{"formula": "Ta₃Nb₄Ru", "sg": "P4/mmm, #123", "xc": "r2SCAN", "worst-axis resistivity scaling figure of merit ρ0 × λ [×10⁻¹⁶ Ω m²]": 16.7}